Relaxed structures from a DFT study of C on Si's site near the interface of SiO2 on 4H-SiC(11-20)

They can include metastable forms and reference structures, such as a clean host or a free molecule. Learned potentials proposed many of the starting structures, and made any amorphous part.

A periodic cell (C81H4O57Si105, charge +1, net moment 1 μB), relaxed in r2SCAN:
247
Lattice="10.6618 0 0 0 10.0772 0 0.455 0.5969 26.1351" pbc="T T T"
C 8.105 2.124 0.522
Si 2.806 0.167 0.615
C 2.826 2.089 0.588
C 6.42 9.53 0.612
Si 8.121 0.222 0.706
Si 4.574 5.199 0.717
C 4.552 7.088 0.658
C 10.051 7.232 0.737
Si 6.343 7.635 0.656
Si 1.023 2.645 0.766
Si 6.333 2.735 0.768
C 0.936 4.541 0.779
C 6.339 4.606 0.818
Si 9.923 5.364 0.778
C 1.087 9.524 0.751
Si 1.175 7.681 0.882
Si 9.023 2.74 2.13
Si 0.127 0.184 2.217
Si 5.449 0.162 2.157
Si 3.7 2.68 2.183
C 3.688 4.564 2.244
C 7.271 7.12 2.22
Si 3.72 7.725 2.244
Si 9.048 7.783 2.225
C 3.676 9.629 2.195
C 9.015 9.67 2.226
C 0.122 2.068 2.263
C 5.465 2.05 2.263
C 9.03 4.631 2.267
Si 1.915 5.175 2.285
Si 7.253 5.236 2.306
C 1.984 7.045 2.37
Si 2.803 0.18 3.743
C 2.798 2.072 3.745
C 8.137 2.1 3.721
C 6.358 9.629 3.726
Si 8.13 0.207 3.751
Si 1.016 2.692 3.791
Si 6.355 2.693 3.784
C 1.022 4.574 3.821
C 6.353 4.584 3.824
Si 4.581 5.212 3.783
Si 9.915 5.225 3.798
C 4.613 7.112 3.776
C 9.917 7.126 3.781
Si 1.038 7.732 3.817
Si 6.38 7.745 3.756
C 1.03 9.621 3.763
Si 0.137 0.18 5.303
Si 5.465 0.181 5.281
C 0.134 2.071 5.329
C 5.467 2.074 5.326
Si 3.688 2.696 5.294
Si 9.021 2.703 5.285
C 3.695 4.587 5.329
C 9.025 4.591 5.332
Si 1.922 5.216 5.336
Si 7.25 5.223 5.339
C 1.925 7.111 5.348
C 7.255 7.118 5.309
Si 3.701 7.738 5.303
Si 9.027 7.747 5.307
C 3.691 9.626 5.294
C 9.016 9.636 5.299
Si 2.803 0.182 6.835
Si 8.128 0.184 6.831
C 2.805 2.078 6.846
C 8.127 2.077 6.835
Si 9.927 5.22 6.848
C 4.586 7.114 6.846
Si 6.356 7.746 6.829
C 6.35 9.634 6.837
Si 1.025 2.696 6.862
Si 6.352 2.694 6.863
C 1.041 4.586 6.882
C 6.354 4.584 6.894
Si 4.581 5.221 6.865
C 9.919 7.115 6.851
Si 1.034 7.74 6.863
C 1.024 9.628 6.851
C 5.473 2.098 8.43
C 10.785 2.073 8.404
Si 3.685 2.697 8.392
Si 9.014 2.688 8.374
C 3.725 4.588 8.433
C 9.027 4.581 8.382
Si 1.927 5.221 8.418
Si 7.28 5.239 8.381
C 1.923 7.116 8.403
C 7.256 7.114 8.363
Si 3.695 7.74 8.372
Si 9.03 7.748 8.373
C 3.687 9.629 8.383
C 9.014 9.629 8.376
Si 5.466 10.257 8.387
Si 10.791 10.258 8.384
C 2.77 2.065 9.912
C 8.115 2.053 9.915
Si 9.906 5.237 9.886
C 4.582 7.113 9.906
C 9.93 7.112 9.906
Si 1.037 7.744 9.93
Si 6.356 7.7 9.892
C 1.002 9.635 9.937
C 6.351 9.591 9.928
Si 8.118 10.235 9.912
Si 2.782 10.25 9.918
Si 0.992 2.692 9.952
Si 6.374 2.714 9.981
C 1.003 4.58 9.958
Si 4.62 5.238 9.98
C 6.499 4.674 10.106
C 7.449 5.341 11.119
Si 3.65 2.672 11.44
C 8.803 4.672 11.408
C 7.318 6.867 11.361
Si 3.691 7.716 11.434
C 5.43 2.052 11.486
C 10.715 2.111 11.513
Si 8.928 2.715 11.451
C 3.683 4.554 11.47
Si 1.908 5.213 11.482
C 1.918 7.106 11.463
Si 9.061 7.702 11.454
C 3.666 9.602 11.46
C 8.98 9.589 11.451
Si 5.436 10.227 11.452
Si 10.753 10.261 11.476
C 2.702 2.032 12.914
C 4.636 7.005 12.894
Si 6.385 7.631 12.933
C 8.053 2.029 12.992
Si 6.299 2.648 13.045
C 1.019 4.622 13.03
Si 4.551 5.134 13.023
Si 9.872 5.256 12.958
C 9.939 7.12 13.01
Si 1.062 7.745 13.016
C 0.976 9.622 13.009
C 6.31 9.556 12.96
Si 2.744 10.229 12.99
Si 8.072 10.199 12.985
Si 0.978 2.725 13.064
C 6.256 4.468 13.202
Si 8.947 2.714 14.444
Si 3.846 7.657 14.401
Si 3.52 2.575 14.45
C 9.008 4.594 14.469
Si 7.263 5.265 14.535
C 7.25 7.119 14.496
C 2.059 7.196 14.531
Si 9 7.694 14.539
C 3.702 9.502 14.475
C 8.968 9.548 14.476
Si 10.68 10.21 14.522
C 5.309 1.997 14.595
C 10.692 2.028 14.591
C 3.674 4.473 14.614
Si 1.945 5.32 14.605
Si 5.445 10.164 14.575
H 8.475 9.931 15.377
H 2.826 2.053 15.643
O 4.743 7.232 15.733
O 0.925 5.044 15.833
O 6.191 9.425 15.832
O 3.057 9.46 15.803
O 5.456 2.659 15.875
O 6.413 4.982 15.909
Si 9.983 5.299 15.921
O 9.678 6.91 15.854
O 0.554 9.456 15.866
O 8.412 2.325 15.958
O 0.298 2.424 15.998
Si 4.958 4.258 16.016
Si 6.282 7.779 15.983
Si 1.774 8.394 15.974
Si 9.639 2.788 16.953
O 9.548 4.411 17.212
O 1.646 7.583 17.349
O 4.321 4.578 17.444
O 6.941 7.446 17.425
O 9.64 2.049 18.348
Si 7.16 8.089 18.922
Si 4.537 4.266 19.014
Si 1.72 7.776 18.956
O 8.602 8.841 18.965
O 5.85 9.022 19.125
O 3.297 8.034 19.204
O 3.96 2.813 19.319
O 0.618 8.902 19.344
O 6.11 4.294 19.355
O 3.734 10.426 19.623
O 1.394 6.457 19.843
Si 9.295 2.091 19.928
O 3.754 5.336 19.906
Si 4.406 9.005 19.852
Si 9.823 9.184 20.001
O 7.745 2.426 20.174
O 7.188 7.055 20.154
Si 3.286 1.72 20.268
O 1.691 1.942 20.265
O 9.671 0.636 20.466
O 10.16 3.186 20.735
Si 6.859 3.677 20.657
Si 2.461 5.69 20.806
Si 0.983 2.953 21.312
O 7.73 4.842 21.34
O 1.755 4.369 21.389
O 9.717 8.373 21.385
O 4.599 8.621 21.407
Si 7.169 6.328 21.603
O 5.775 3.238 21.747
O 3.699 1.757 21.826
O 3.007 6.599 22.037
O 5.65 6.334 22.176
Si 4.406 7.35 22.389
Si 4.989 2.195 22.675
O 8.104 6.987 22.746
O 1.003 2.289 22.798
Si 8.985 8.339 22.819
O 5.903 0.917 22.983
O 7.996 9.572 23.131
Si 7.196 0.659 23.917
O 8.079 2.026 23.927
O 4.414 7.891 23.909
O 4.539 2.893 24.05
O 10.134 8.273 23.966
O 10.043 3.78 24.052
Si 0.857 3.132 24.167
O 2.225 4.02 24.342
O 7.589 4.564 24.439
Si 8.644 3.306 24.74
Si 3.641 3.671 25.122
Si 3.965 8.356 25.375
Si 10.306 8.984 25.399
O 6.478 10.475 25.38
O 4.32 5.1 25.535
Si 7.77 5.801 25.502
O 7.451 7.425 25.466
O 0.974 9.959 25.524
O 3.876 9.995 25.48
O 9.154 10.12 25.524
O 0.759 2.456 25.642
H 6.013 2.885 25.746
O 9.379 5.657 25.681
O 2.478 7.747 25.705
H 1.918 5.535 26.043

A periodic cell (C81H4O57Si105, charge +1, net moment 1 μB), relaxed in r2SCAN:
247
Lattice="10.6618 0 0 0 10.0772 0 0.455 0.5969 26.1351" pbc="T T T"
C 8.102 2.12 0.523
Si 2.802 0.164 0.616
C 2.824 2.086 0.586
C 6.417 9.526 0.613
Si 8.117 0.218 0.708
Si 4.571 5.196 0.721
C 4.55 7.085 0.659
C 10.048 7.228 0.74
Si 6.341 7.63 0.66
Si 1.02 2.641 0.765
Si 6.33 2.731 0.77
C 0.933 4.538 0.782
C 6.336 4.602 0.823
Si 9.921 5.359 0.783
C 1.084 9.521 0.754
Si 1.173 7.676 0.883
Si 9.02 2.736 2.132
Si 0.124 0.179 2.219
Si 5.446 0.157 2.158
Si 3.697 2.676 2.183
C 3.685 4.56 2.247
C 7.268 7.115 2.225
Si 3.717 7.72 2.246
Si 9.044 7.778 2.229
C 3.673 9.624 2.196
C 9.012 9.665 2.228
C 5.461 2.046 2.264
C 0.119 2.063 2.262
C 9.027 4.627 2.272
Si 1.911 5.17 2.288
Si 7.249 5.231 2.314
C 1.981 7.04 2.372
Si 2.799 0.174 3.744
C 2.794 2.067 3.744
C 8.133 2.094 3.723
C 6.355 9.622 3.728
Si 8.126 0.201 3.754
Si 1.012 2.687 3.791
Si 6.351 2.689 3.785
C 1.017 4.568 3.825
C 6.35 4.579 3.833
Si 4.578 5.206 3.787
Si 9.91 5.219 3.804
C 4.609 7.106 3.778
C 9.913 7.121 3.785
Si 1.034 7.726 3.819
Si 6.377 7.738 3.763
C 1.026 9.616 3.765
Si 0.132 0.173 5.304
Si 5.462 0.173 5.282
C 0.128 2.065 5.329
C 5.463 2.068 5.326
Si 3.684 2.69 5.293
Si 9.016 2.698 5.287
C 3.691 4.58 5.332
C 9.019 4.585 5.338
Si 1.916 5.209 5.34
C 7.251 7.111 5.317
Si 3.697 7.73 5.305
Si 9.023 7.739 5.313
C 3.687 9.619 5.295
C 9.011 9.63 5.301
Si 7.244 5.215 5.356
C 1.92 7.104 5.351
Si 2.796 0.172 6.834
Si 8.124 0.175 6.834
C 2.796 2.068 6.841
C 8.122 2.069 6.839
C 4.582 7.105 6.848
Si 6.354 7.73 6.841
C 6.347 9.622 6.838
Si 1.017 2.69 6.86
Si 6.349 2.695 6.859
C 1.032 4.579 6.884
C 6.352 4.582 6.92
Si 4.577 5.212 6.87
Si 9.917 5.215 6.856
C 9.913 7.11 6.857
Si 1.028 7.732 6.866
C 1.018 9.62 6.852
C 5.455 2.086 8.409
C 10.781 2.067 8.406
Si 3.672 2.693 8.382
Si 9.011 2.687 8.373
C 3.709 4.58 8.43
C 9.021 4.574 8.384
Si 1.906 5.215 8.423
Si 7.271 5.213 8.445
C 1.916 7.108 8.406
C 7.248 7.104 8.387
Si 3.692 7.726 8.374
Si 9.022 7.733 8.383
C 3.681 9.618 8.382
C 9.01 9.619 8.381
Si 5.452 10.255 8.372
Si 10.788 10.25 8.386
C 2.771 2.061 9.907
C 8.113 2.056 9.92
Si 0.995 2.696 9.947
Si 9.845 5.213 9.921
C 4.593 7.096 9.906
C 9.914 7.104 9.924
Si 1.029 7.731 9.932
Si 6.352 7.742 9.892
C 1.003 9.626 9.936
C 6.335 9.636 9.916
Si 2.782 10.244 9.916
Si 8.119 10.238 9.911
Si 6.346 2.651 9.958
C 0.975 4.581 9.964
Si 4.606 5.208 9.977
C 6.474 4.607 10.133
Si 3.645 2.677 11.434
C 8.783 4.61 11.443
C 7.242 4.78 11.448
C 7.28 7.321 11.435
Si 3.701 7.714 11.431
C 5.428 2.063 11.49
C 10.748 2.103 11.515
Si 8.965 2.658 11.463
C 3.67 4.559 11.458
Si 1.901 5.214 11.474
C 1.926 7.105 11.461
Si 9.071 7.75 11.457
C 3.669 9.602 11.46
C 9.004 9.641 11.458
Si 5.429 10.244 11.46
Si 10.778 10.267 11.477
C 6.494 4.61 12.776
C 2.715 2.032 12.908
Si 4.622 5.161 12.943
C 4.653 7.034 12.9
C 8.076 2.04 13.003
Si 6.333 2.667 13.025
C 1.033 4.621 13.023
Si 9.885 5.233 12.957
C 9.946 7.113 12.996
Si 1.071 7.743 13.011
Si 6.372 7.754 12.972
C 0.988 9.622 13.012
C 6.294 9.647 12.999
Si 2.755 10.229 12.997
Si 8.079 10.219 12.998
Si 0.998 2.728 13.066
Si 3.549 2.597 14.426
Si 7.324 5.305 14.387
Si 3.856 7.672 14.408
Si 8.968 2.725 14.455
C 3.736 4.495 14.54
C 9.04 4.604 14.473
C 2.071 7.206 14.529
C 7.265 7.157 14.49
Si 9.021 7.703 14.529
C 3.715 9.521 14.493
C 8.985 9.556 14.475
Si 10.695 10.216 14.523
C 10.711 2.034 14.594
C 5.344 2.058 14.578
Si 1.978 5.33 14.573
Si 5.444 10.222 14.595
H 8.493 9.926 15.383
H 2.842 2.099 15.62
O 6.411 4.918 15.667
O 4.765 7.245 15.732
O 0.964 5.039 15.809
O 9.71 6.92 15.841
O 3.061 9.46 15.818
O 6.203 9.453 15.835
O 5.398 2.661 15.909
Si 10.02 5.31 15.916
O 0.561 9.461 15.868
O 8.434 2.344 15.969
O 0.321 2.427 16
Si 4.962 4.275 15.966
Si 6.299 7.804 15.981
Si 1.778 8.395 15.976
Si 9.669 2.801 16.959
O 9.595 4.426 17.214
O 1.646 7.583 17.35
O 4.406 4.662 17.411
O 6.956 7.445 17.418
O 9.665 2.06 18.352
Si 7.171 8.09 18.917
Si 4.56 4.307 18.983
Si 1.72 7.792 18.955
O 8.606 8.856 18.963
O 5.858 9.014 19.117
O 3.287 8.084 19.204
O 3.929 2.87 19.267
O 0.614 8.912 19.34
O 6.126 4.296 19.351
O 3.801 10.475 19.601
O 1.406 6.469 19.84
Si 4.418 9.032 19.847
Si 9.315 2.104 19.931
O 3.783 5.385 19.874
Si 9.823 9.197 20.003
O 7.207 7.056 20.147
Si 3.305 1.757 20.234
O 1.703 1.938 20.25
O 7.764 2.44 20.171
O 9.679 0.648 20.471
O 10.183 3.2 20.733
Si 6.876 3.687 20.656
Si 2.486 5.703 20.788
Si 1.009 2.958 21.3
O 7.745 4.852 21.339
O 1.801 4.365 21.358
O 9.716 8.385 21.385
O 4.6 8.643 21.403
Si 7.18 6.337 21.599
O 3.712 1.802 21.794
O 5.797 3.251 21.752
O 3.021 6.606 22.026
O 5.659 6.352 22.165
Si 4.414 7.366 22.382
Si 4.994 2.211 22.669
O 8.11 6.992 22.747
O 1.021 2.302 22.79
Si 8.986 8.346 22.821
O 5.894 0.923 22.982
O 7.989 9.575 23.131
Si 7.186 0.66 23.918
O 8.072 2.025 23.929
O 4.415 7.897 23.906
O 4.534 2.901 24.043
O 10.039 3.772 24.046
O 10.135 8.278 23.966
Si 0.858 3.135 24.163
O 2.222 4.028 24.345
O 7.586 4.562 24.441
Si 8.641 3.304 24.741
Si 3.638 3.673 25.122
Si 3.964 8.354 25.375
Si 10.304 8.981 25.402
O 6.473 10.47 25.38
O 4.318 5.1 25.538
Si 7.768 5.796 25.508
O 7.451 7.42 25.47
O 0.971 9.956 25.527
O 3.872 9.993 25.481
O 9.151 10.117 25.527
O 0.759 2.455 25.637
H 6.008 2.882 25.748
O 9.378 5.65 25.684
O 2.476 7.744 25.705
H 1.914 5.534 26.047

A periodic cell (C81H4O57Si105, charge +2), relaxed in r2SCAN:
247
Lattice="10.6618 0 0 0 10.0772 0 0.455 0.5969 26.1351" pbc="T T T"
C 8.104 2.123 0.522
Si 2.805 0.169 0.613
C 2.825 2.089 0.587
C 6.417 9.532 0.61
Si 8.122 0.223 0.704
Si 4.571 5.2 0.714
C 4.55 7.089 0.659
C 10.049 7.232 0.739
Si 6.341 7.634 0.654
Si 1.022 2.645 0.763
Si 6.332 2.735 0.766
C 0.934 4.542 0.778
C 6.336 4.606 0.817
Si 9.922 5.364 0.775
C 1.085 9.525 0.75
Si 1.173 7.68 0.882
Si 9.023 2.74 2.127
Si 0.126 0.184 2.216
Si 5.448 0.163 2.155
Si 3.699 2.681 2.18
C 3.686 4.565 2.245
C 7.269 7.12 2.221
Si 3.719 7.726 2.243
Si 9.046 7.783 2.224
C 3.674 9.629 2.195
C 9.014 9.67 2.227
C 0.121 2.068 2.263
C 5.463 2.051 2.262
C 9.028 4.631 2.268
Si 1.913 5.176 2.281
Si 7.251 5.236 2.303
C 1.982 7.046 2.371
Si 2.802 0.181 3.741
Si 8.128 0.207 3.749
C 2.797 2.073 3.745
C 8.136 2.099 3.722
C 6.357 9.629 3.727
Si 1.015 2.692 3.788
Si 6.354 2.694 3.781
C 1.019 4.574 3.823
C 6.35 4.584 3.824
Si 4.578 5.214 3.779
Si 9.914 5.226 3.795
C 4.611 7.112 3.778
C 9.916 7.126 3.783
Si 1.037 7.733 3.816
Si 6.377 7.746 3.755
C 1.028 9.622 3.763
Si 0.136 0.18 5.3
Si 5.463 0.181 5.278
C 0.132 2.072 5.329
C 5.465 2.074 5.326
Si 3.687 2.697 5.29
Si 9.02 2.703 5.282
C 3.693 4.587 5.331
C 9.022 4.59 5.335
Si 1.92 5.218 5.333
Si 7.249 5.225 5.334
C 1.924 7.111 5.349
C 7.254 7.118 5.311
Si 3.699 7.739 5.301
Si 9.025 7.748 5.306
C 3.689 9.627 5.296
C 9.015 9.636 5.3
Si 2.802 0.182 6.832
Si 8.127 0.183 6.829
C 2.803 2.078 6.845
C 8.125 2.076 6.836
Si 9.927 5.223 6.844
C 4.585 7.115 6.848
Si 6.354 7.747 6.828
C 6.35 9.634 6.839
Si 1.024 2.696 6.857
Si 6.352 2.695 6.858
C 1.039 4.586 6.885
C 6.351 4.584 6.896
Si 4.579 5.223 6.861
C 9.918 7.115 6.853
Si 1.034 7.741 6.861
C 1.024 9.628 6.853
C 5.47 2.097 8.43
C 10.784 2.074 8.404
Si 3.682 2.699 8.385
Si 9.013 2.688 8.368
C 3.724 4.589 8.435
C 9.024 4.58 8.386
Si 1.926 5.224 8.414
Si 7.28 5.241 8.376
C 1.922 7.117 8.405
C 7.256 7.115 8.366
Si 3.694 7.741 8.371
Si 9.03 7.749 8.372
C 3.687 9.63 8.386
C 9.013 9.629 8.378
Si 5.465 10.255 8.385
Si 10.791 10.259 8.381
C 2.767 2.066 9.909
C 8.113 2.053 9.916
Si 0.989 2.695 9.945
Si 9.906 5.239 9.884
C 4.583 7.114 9.91
C 9.929 7.113 9.909
Si 1.037 7.745 9.929
Si 6.357 7.699 9.894
C 1.002 9.636 9.938
C 6.351 9.59 9.931
Si 8.119 10.234 9.91
Si 2.781 10.251 9.916
Si 6.376 2.718 9.965
C 1.001 4.582 9.96
Si 4.618 5.241 9.975
C 6.494 4.672 10.111
C 7.439 5.331 11.137
Si 3.643 2.68 11.427
Si 8.93 2.72 11.442
C 8.802 4.67 11.414
C 7.316 6.869 11.37
Si 3.69 7.717 11.434
Si 5.436 10.221 11.449
C 5.42 2.048 11.481
C 10.713 2.113 11.514
C 3.68 4.558 11.473
Si 1.905 5.219 11.48
C 1.919 7.109 11.466
Si 9.061 7.701 11.454
C 3.667 9.604 11.465
C 8.983 9.59 11.452
Si 10.755 10.263 11.473
C 2.699 2.04 12.907
C 4.639 7.011 12.903
Si 6.394 7.623 12.934
C 8.051 2.024 13
Si 6.321 2.672 12.98
C 1.02 4.63 13.034
Si 4.552 5.138 13.018
Si 9.872 5.259 12.961
C 9.94 7.123 13.014
Si 1.062 7.753 13.014
C 0.98 9.629 13.011
C 6.317 9.556 12.962
Si 2.745 10.237 12.986
Si 8.082 10.194 12.985
Si 0.968 2.734 13.059
C 6.255 4.459 13.191
Si 3.483 2.609 14.434
Si 3.861 7.661 14.414
Si 8.948 2.718 14.451
C 9.009 4.595 14.473
Si 7.267 5.255 14.533
C 7.249 7.108 14.505
C 2.069 7.22 14.535
Si 9.003 7.692 14.544
C 3.706 9.535 14.496
C 8.971 9.547 14.481
Si 10.682 10.215 14.524
C 10.693 2.033 14.589
C 3.672 4.482 14.621
Si 1.939 5.338 14.606
Si 5.489 10.144 14.575
C 5.275 2.003 14.673
H 8.484 9.934 15.383
H 2.816 2.071 15.639
O 4.749 7.234 15.746
O 0.928 5.061 15.836
O 6.212 9.416 15.841
O 3.066 9.485 15.799
O 5.474 2.638 15.879
O 6.41 4.934 15.898
Si 9.982 5.303 15.931
O 9.68 6.914 15.859
O 0.564 9.475 15.87
O 8.415 2.324 15.962
O 0.3 2.437 15.989
Si 4.934 4.276 16.034
Si 6.295 7.768 16.002
Si 1.776 8.41 15.988
Si 9.644 2.786 16.962
O 9.55 4.41 17.215
O 6.947 7.423 17.436
O 1.658 7.593 17.352
O 4.306 4.566 17.458
O 9.653 2.04 18.348
Si 7.161 8.079 18.937
Si 4.532 4.254 19.038
Si 1.723 7.774 18.968
O 8.604 8.828 18.964
O 5.847 9.012 19.113
O 3.301 8.024 19.208
O 3.964 2.795 19.314
O 0.617 8.898 19.344
O 6.108 4.293 19.352
O 3.73 10.415 19.628
O 1.391 6.451 19.843
Si 9.296 2.083 19.931
O 3.745 5.324 19.919
Si 4.41 8.997 19.857
Si 9.822 9.175 20.006
O 7.745 2.425 20.154
O 7.181 7.051 20.168
Si 3.284 1.709 20.274
O 1.69 1.943 20.265
O 9.664 0.627 20.466
O 10.157 3.178 20.737
Si 6.861 3.672 20.654
Si 2.452 5.686 20.819
Si 0.98 2.947 21.317
O 7.731 4.834 21.341
O 1.743 4.368 21.4
O 9.714 8.362 21.387
O 4.612 8.609 21.407
Si 7.167 6.317 21.616
O 5.774 3.227 21.738
O 3.696 1.754 21.83
O 3.003 6.601 22.041
O 5.647 6.319 22.186
Si 4.407 7.342 22.394
Si 4.989 2.191 22.676
O 1 2.28 22.801
O 8.102 6.978 22.756
Si 8.983 8.331 22.823
O 5.901 0.912 22.984
O 7.995 9.566 23.133
Si 7.195 0.655 23.915
O 8.077 2.022 23.927
O 4.415 7.889 23.912
O 4.544 2.897 24.048
O 10.135 8.269 23.968
O 10.041 3.778 24.051
Si 0.855 3.128 24.166
O 2.223 4.016 24.343
O 7.585 4.561 24.438
Si 8.642 3.305 24.735
Si 3.64 3.671 25.118
Si 3.963 8.357 25.374
Si 10.305 8.982 25.397
O 6.476 10.476 25.381
O 4.316 5.101 25.535
Si 7.768 5.8 25.498
O 7.449 7.425 25.467
O 0.973 9.959 25.527
O 3.875 9.996 25.481
O 9.155 10.119 25.525
O 0.755 2.455 25.644
H 6.012 2.88 25.745
O 9.376 5.657 25.681
O 2.476 7.747 25.706
H 1.916 5.535 26.042

A periodic cell (C81H4O57Si105, charge +2), relaxed in r2SCAN:
247
Lattice="10.6618 0 0 0 10.0772 0 0.455 0.5969 26.1351" pbc="T T T"
C 8.087 2.122 0.526
Si 2.793 0.172 0.613
C 2.81 2.091 0.586
C 6.4 9.528 0.609
Si 8.109 0.225 0.712
Si 4.553 5.199 0.716
C 4.533 7.088 0.661
C 10.032 7.229 0.745
Si 6.326 7.628 0.659
Si 1.004 2.643 0.76
Si 6.314 2.734 0.767
C 0.915 4.54 0.783
C 6.318 4.605 0.821
Si 9.902 5.359 0.782
C 1.068 9.525 0.751
Si 1.156 7.67 0.89
Si 9.004 2.735 2.135
Si 0.109 0.18 2.231
Si 5.435 0.162 2.162
Si 3.681 2.679 2.183
C 3.669 4.562 2.248
C 7.253 7.116 2.227
Si 3.707 7.722 2.248
Si 9.029 7.777 2.236
C 3.658 9.626 2.196
C 8.998 9.666 2.234
C 5.446 2.048 2.265
C 0.105 2.062 2.263
C 9.01 4.626 2.275
Si 1.893 5.171 2.287
Si 7.23 5.231 2.31
C 1.968 7.043 2.377
C 2.782 2.068 3.748
C 8.119 2.094 3.727
C 6.342 9.623 3.73
Si 2.791 0.177 3.752
Si 8.113 0.203 3.764
Si 1 2.687 3.794
Si 6.336 2.69 3.789
C 1.003 4.568 3.828
C 6.334 4.579 3.832
Si 4.561 5.209 3.786
Si 9.894 5.22 3.807
C 4.596 7.106 3.78
C 9.902 7.12 3.788
Si 1.023 7.726 3.829
Si 6.364 7.738 3.769
C 1.015 9.615 3.767
Si 0.122 0.175 5.314
Si 5.451 0.174 5.294
C 0.116 2.064 5.333
C 5.451 2.066 5.33
Si 3.673 2.692 5.297
Si 9.004 2.699 5.294
C 3.678 4.58 5.333
C 9.006 4.584 5.343
Si 1.904 5.211 5.343
C 7.24 7.11 5.318
Si 3.689 7.73 5.314
Si 9.012 7.738 5.322
C 3.677 9.619 5.3
C 9.002 9.629 5.304
Si 7.229 5.216 5.354
C 1.911 7.104 5.355
Si 2.79 0.174 6.844
Si 8.115 0.177 6.846
C 2.788 2.067 6.845
C 8.112 2.067 6.844
C 6.34 9.622 6.843
Si 1.01 2.692 6.866
Si 6.339 2.693 6.868
C 1.019 4.578 6.888
C 6.341 4.579 6.912
Si 4.569 5.213 6.869
Si 9.905 5.216 6.865
C 4.575 7.106 6.851
C 9.906 7.109 6.858
Si 1.02 7.731 6.875
Si 6.348 7.733 6.852
C 1.012 9.62 6.856
C 5.456 2.08 8.426
C 10.772 2.066 8.409
Si 3.673 2.693 8.385
Si 9.001 2.69 8.383
C 3.7 4.578 8.425
C 9.01 4.574 8.395
Si 1.905 5.215 8.423
Si 7.252 5.221 8.439
C 1.911 7.108 8.409
C 7.247 7.105 8.382
Si 3.687 7.729 8.384
Si 9.016 7.735 8.389
C 3.677 9.619 8.388
C 9.005 9.62 8.384
Si 5.456 10.244 8.399
Si 10.778 10.252 8.394
C 2.762 2.061 9.908
C 8.104 2.051 9.929
Si 0.986 2.696 9.95
Si 9.858 5.22 9.93
C 4.58 7.099 9.909
C 9.913 7.104 9.918
Si 1.019 7.733 9.937
Si 6.366 7.675 9.93
C 0.996 9.626 9.939
C 6.346 9.582 9.937
Si 2.774 10.246 9.923
Si 8.109 10.233 9.925
Si 6.356 2.722 9.964
C 0.983 4.579 9.964
Si 4.611 5.218 9.963
C 6.45 4.642 10.1
Si 3.65 2.683 11.422
C 8.825 4.641 11.447
C 7.258 5.202 11.437
C 7.275 6.897 11.438
Si 3.693 7.718 11.432
C 5.426 2.054 11.483
C 10.724 2.098 11.519
Si 8.945 2.726 11.456
C 3.678 4.561 11.46
Si 1.911 5.216 11.473
C 1.92 7.106 11.463
Si 9.026 7.679 11.461
C 3.667 9.605 11.461
C 8.978 9.585 11.457
Si 5.437 10.234 11.457
Si 10.749 10.254 11.479
C 6.465 4.638 12.827
C 2.716 2.033 12.908
C 4.639 7.041 12.9
Si 6.395 7.675 12.938
C 8.062 2.031 13.007
Si 6.342 2.733 12.965
C 1.044 4.623 13.029
Si 4.63 5.17 12.954
Si 9.896 5.24 12.954
C 9.947 7.115 13.008
Si 1.065 7.747 13.012
C 0.984 9.625 13.01
C 6.312 9.586 12.97
Si 2.753 10.233 12.989
Si 8.079 10.208 12.992
Si 0.988 2.734 13.056
Si 3.54 2.612 14.416
Si 7.313 5.3 14.413
Si 3.868 7.667 14.412
Si 8.96 2.732 14.452
C 9.04 4.606 14.472
C 2.078 7.22 14.531
C 7.265 7.152 14.502
Si 9.024 7.7 14.538
C 3.711 9.535 14.496
C 8.982 9.559 14.48
Si 10.696 10.216 14.523
C 5.359 2.033 14.581
C 10.71 2.035 14.596
C 3.741 4.496 14.552
Si 1.983 5.333 14.578
Si 5.486 10.188 14.568
H 8.496 9.939 15.387
H 2.876 2.092 15.628
O 6.43 4.925 15.731
O 4.765 7.245 15.741
O 5.468 2.654 15.849
O 0.968 5.05 15.811
O 6.208 9.444 15.835
O 3.071 9.485 15.803
Si 10.019 5.311 15.918
O 9.713 6.922 15.851
O 0.57 9.476 15.871
O 8.439 2.341 15.968
O 0.323 2.428 15.988
Si 4.971 4.284 15.97
Si 6.306 7.795 15.99
Si 1.783 8.41 15.983
Si 9.669 2.801 16.961
O 9.601 4.423 17.215
O 4.385 4.601 17.412
O 6.952 7.44 17.43
O 1.664 7.597 17.352
O 9.667 2.054 18.348
Si 7.168 8.088 18.928
Si 4.552 4.279 18.994
Si 1.722 7.787 18.964
O 8.605 8.847 18.967
O 5.855 9.016 19.122
O 3.294 8.054 19.219
O 3.945 2.835 19.279
O 0.616 8.908 19.346
O 6.12 4.295 19.353
O 3.768 10.448 19.612
O 1.396 6.459 19.835
Si 9.308 2.098 19.928
O 3.763 5.356 19.871
Si 4.415 9.018 19.856
Si 9.824 9.191 20.005
Si 3.292 1.737 20.243
O 7.757 2.432 20.163
O 7.197 7.056 20.16
O 1.693 1.941 20.25
O 9.675 0.643 20.47
O 10.17 3.196 20.732
Si 6.87 3.679 20.655
Si 2.473 5.693 20.788
Si 0.995 2.956 21.3
O 7.736 4.843 21.344
O 1.782 4.364 21.372
O 9.712 8.382 21.39
O 4.607 8.633 21.412
Si 7.173 6.327 21.607
O 5.789 3.238 21.748
O 3.697 1.786 21.804
O 3.016 6.599 22.021
O 5.655 6.34 22.181
Si 4.408 7.355 22.384
Si 4.981 2.204 22.667
O 1.003 2.297 22.791
O 8.106 6.982 22.756
Si 8.979 8.339 22.819
O 5.88 0.916 22.989
O 7.981 9.566 23.142
Si 7.175 0.656 23.912
O 8.062 2.019 23.935
O 4.399 7.889 23.91
O 4.525 2.9 24.044
O 10.127 8.275 23.971
O 10.025 3.777 24.051
Si 0.843 3.135 24.158
O 2.205 4.029 24.348
O 7.569 4.559 24.442
Si 8.627 3.304 24.735
Si 3.624 3.675 25.113
Si 3.947 8.355 25.371
Si 10.285 8.974 25.405
O 6.465 10.475 25.386
O 4.301 5.102 25.537
Si 7.75 5.798 25.5
O 7.434 7.423 25.471
O 0.955 9.963 25.545
O 3.856 9.995 25.482
O 9.146 10.12 25.536
O 0.744 2.455 25.636
H 5.998 2.879 25.745
O 9.359 5.655 25.685
O 2.457 7.751 25.709
H 1.894 5.534 26.045
